First-principles data

Al<sub>4</sub>As<sub>3</sub>P (space group Pm-3m) by rSCAN => calculated E<sub>g</sub> 0.00 eV
LiB6C (space group Amm2) by hybrid DFT (HSE06) => calculated E<sub>g</sub> 2.25 eV
(100)-oriented AgIn<sub>8</sub> surface (space group I4/mmm), thickness t = 9.8 Å by HSE03 => calculated E<sub>g</sub> 0.00 eV
Mg4ZrAg5 (space group P4/mmm), (110) surface, 6.8 Å film by DFT-PBEsol => calculated E<sub>g</sub> 0.00 eV
(110)-oriented CaScSe<sub>2</sub> surface (space group P4/mmm), thickness t = 11.2 Å by hybrid DFT (HSE06) => calculated E<sub>g</sub> 0.00 eV
MgSc2Mn (space group P4/mmm), (110) surface, 8.9 Å film by hybrid DFT (HSE06) => calculated E<sub>g</sub> 0.00 eV
NbNiAl2 (space group P4/mmm), (110) surface, 6.0 Å film by DFT-PBEsol => calculated E<sub>g</sub> 0.00 eV
PdAu<sub>2</sub> (space group R-3m) by PBEsol+DMFT => calculated E<sub>g</sub> 0.00 eV
BaMg<sub>2</sub>AuZn (space group I4mm) by hybrid DFT (HSE06) => calculated E<sub>g</sub> 0.00 eV
NiAu2Sb6 (space group P-31m) by hybrid DFT (HSE06) => calculated E<sub>g</sub> 0.00 eV
(010)-oriented Sr<sub>3</sub>Al<sub>2</sub>Sn<sub>4</sub> surface (space group C2/m), thickness t = 9.1 Å by DFT (r2SCAN) => calculated E<sub>g</sub> 0.00 eV
L12 ZrPt3 (space group Pm-3m) by DFT-PBEsol => calculated E<sub>g</sub> 0.00 eV
Tl<sub>2</sub>ReBr<sub>6</sub> (space group C2/m), 2D sheet, layer count 2 by hybrid DFT (HSE06) (remark: not the ground state) => calculated E<sub>g</sub> 2.23 eV
Ag2ZnSi2 (space group C2/m) by hybrid DFT (HSE06) => calculated E<sub>g</sub> 0.00 eV
(110)-oriented Ti<sub>4</sub>IrCu surface (space group P4/mmm), thickness t = 6.4 Å by DFT (LDA) => calculated E<sub>g</sub> 0.00 eV
Zr<sub>6</sub>AlGaSe<sub>2</sub> (space group Amm2) by hybrid DFT (HSE06) => calculated E<sub>g</sub> 0.00 eV